We ran PBEsol+DMFT on the Mn-Co-Pt compound Mn3Co7Pt2 [Pm] and found that its largest long-lived d-shell local moment in the paramagnetic state is 2.821 μ_B and its largest instantaneous d-shell magnetic moment is 3.203 μ_B.
We ran PBEsol+DMFT on Ge substituting for Al (site 2 of 3) in Ti4MoAl3 [P4/mmm] (1 in 12) and found that its largest long-lived d-shell local moment in the paramagnetic state is 0.180 μ_B and its largest instantaneous d-shell magnetic moment is 1.680 μ_B.
We ran PBEsol+DMFT on Ni_{Sn} in kesterite copper zinc tin selenide [I-4] (site fraction 1/5) and found that its largest long-lived d-shell local moment in the paramagnetic state is 0.396 μ_B and its largest instantaneous d-shell magnetic moment is 1.016 μ_B.
We ran PBEsol+DMFT on Ti3SiO8 [Cm] and found that its largest long-lived d-shell local moment in the paramagnetic state is 0.037 μ_B and its largest instantaneous d-shell magnetic moment is 1.190 μ_B.
We ran PBEsol+DMFT on Pd_{Si} in B20 ruthenium monosilicide (dopant: Pd, 12.5%) and found that its largest long-lived d-shell local moment in the paramagnetic state is 0.134 μ_B and its largest instantaneous d-shell magnetic moment is 1.472 μ_B.
When Ge_{Ga} (site 2 of 2) in manganese selenogallate (MnGa2Se4) [I-4] (dopant: Ge, 25%) is calculated with PBEsol+DMFT, the largest long-lived d-shell local moment in the paramagnetic state is 4.775 μ_B and the largest instantaneous d-shell magnetic moment is 4.800 μ_B.
When Cu_{Co} in cobalt tungsten phosphide (CoWP2) [P63/mmc] (site fraction 1/8) is calculated with PBEsol+DMFT, the largest long-lived d-shell local moment in the paramagnetic state is 0.108 μ_B and the largest instantaneous d-shell magnetic moment is 1.311 μ_B.
When the (100) surface of CaNbIr2Al [I-4m2] (6.2 Å film) is calculated with PBEsol+DMFT, the largest long-lived d-shell local moment in the paramagnetic state is 0.399 μ_B, the largest instantaneous d-shell magnetic moment is 1.796 μ_B and the quasiparticle mass enhancement 1/Z is 1.193.
We ran PBEsol+DMFT on the (100) surface plane of Fe-Co-Ni compound FeCo3Ni2 [C2/m] (10.4 Å slab) and found that its largest long-lived d-shell local moment in the paramagnetic state is 2.059 μ_B and its largest instantaneous d-shell magnetic moment is 2.488 μ_B.
We ran PBEsol+DMFT on Ga_{Mn} in silver manganese selenide (AgMnSe2) [R3m] (site fraction 1/7) (remark: not the ground state) and found that its largest long-lived d-shell local moment in the paramagnetic state is 3.886 μ_B and its largest instantaneous d-shell magnetic moment is 4.014 μ_B.
When the (100) surface plane of LaNi2GeN [Cmcm] (3.7 Å slab) is calculated with PBEsol+DMFT, the largest long-lived d-shell local moment in the paramagnetic state is 0.116 μ_B, the largest instantaneous d-shell magnetic moment is 1.065 μ_B and the quasiparticle mass enhancement 1/Z is 1.363.
When Vac_{N}^{×} in dimolybdenum nitride (Mo2N) [Pmmn] (24 atoms/cell) is calculated with PBEsol+DMFT, the largest long-lived d-shell local moment in the paramagnetic state is 0.106 μ_B and the largest instantaneous d-shell magnetic moment is 1.772 μ_B.